First-principles data

Cs2LiDyBr6 (P4/mmm) was studied in PET-OMat-S (machine-learned potential), where its Hill-averaged shear modulus G_H equals 8.94 GPa, its E_VRH equals 22.43 GPa, its elastic constant C11 equals 24.06 GPa, its elastic constant C12 equals 6.53 GPa, its elastic constant C13 equals 9.96 GPa and its elastic constant C33 equals 42.68 GPa.

RbTeS2 (P1, #1) was studied in DFT (r2SCAN), where its Hill-averaged shear modulus G_H equals 6.55 GPa, its E_VRH equals 17.30 GPa, its maximum zone-centre vibrational frequency of the computational cell equals 471.8 1/cm, its VRH Poisson's ratio equals 0.322, its polycrystalline P-wave velocity equals 2.689 km s⁻¹ and its polycrystalline shear wave velocity equals 1.379 km s⁻¹.

Au3Pd3Mg (P6_3/m, #176) was studied in PET-OMat-S (machine-learned potential), where its Hill-averaged shear modulus G_H equals 36.19 GPa, its E_VRH equals 99.26 GPa, its elastic constant C11 equals 185.5 GPa, its elastic constant C12 equals 109.8 GPa, its elastic constant C13 equals 91.07 GPa and its elastic constant C33 equals 202.8 GPa.

chalcopyrite silver aluminum sulfide was studied in GAM, where its Hill-averaged shear modulus G_H equals 22.71 GPa, its E_VRH equals 59.88 GPa, its elastic constant C11 equals 77.64 GPa, its elastic constant C12 equals 41.89 GPa, its elastic constant C13 equals 46.23 GPa and its elastic constant C33 equals 70.18 GPa.

Within MACE-MPA-0+D3(BJ) (machine-learned potential), Sb6Se4Te5 (C2/m, #12) is found to have a Hill-averaged shear modulus G_H of 15.14 GPa, an E_VRH of 39.30 GPa and a VRH Poisson's ratio of 0.298.

Within Stillinger-Weber (force field), CdHg5Te6 (P31m) is found to have a Hill-averaged shear modulus G_H of 15.28 GPa, an E_VRH of 40.91 GPa, a maximum zone-centre vibrational frequency of the computational cell of 186.7 1/cm, a mixing enthalpy with respect to P63mc HgTe and P63mc CdTe of 0.008 meV/atom, a VRH Poisson's ratio of 0.339 and a polycrystalline P-wave velocity of 2.852 km s⁻¹.

Au7Pd (Fm-3m, #225) was studied in MACE-MPA-0 (machine-learned potential), where its Hill-averaged shear modulus G_H equals 26.19 GPa, its E_VRH equals 73.95 GPa, its elastic constant C11 equals 161.3 GPa, its elastic constant C12 equals 129.2 GPa, its elastic constant C44 equals 36.35 GPa and its VRH Poisson's ratio equals 0.412.

TiCa6O8 (Fm-3m, #225) was studied in SevenNet-l3i5 (machine-learned potential), where its Hill-averaged shear modulus G_H equals 65.79 GPa, its E_VRH equals 161.8 GPa, its elastic constant C11 equals 187.2 GPa, its elastic constant C12 equals 56.13 GPa, its elastic constant C44 equals 65.95 GPa and its VRH Poisson's ratio equals 0.230.